Computed values

According to r2SCAN+rVV10, La3Sb5Ti in No. 193 has a ρ of 7.15 g/cm^3, a decomposition energy ΔEd (compound minus competing phases) of -17 meV atom⁻¹, an E_coh per atom of 4.67 eV per atom and a DOS at the Fermi level of 0.31 per eV per atom.
According to r2SCAN+rVV10, MgPb3Se4 in No. 166 has a cell volume per atom of 26.8 Å³/atom.
At the r²SCAN level, L21 GaMnNi2 shows a maximum local moment m_max of 3.66 μ_B, a magnetization of 1.16 T, a spin polarization ratio at the Fermi energy (absolute value) of 58 % and an energetic preference for ferromagnetism over the lowest-lying alternative ordering of 41 meV per magnetic atom. In the lab, GaMnNi2 (Fm-3m) shows an ordered moment of 3.84 μB (L2_1 austenite, for Mn, neutron diffraction) and a saturation magnetisation of 0.603 T (Heusler, 290 K).
According to HSE, Se3Ti in No. 11 has a computed bandgap of 0.51 eV.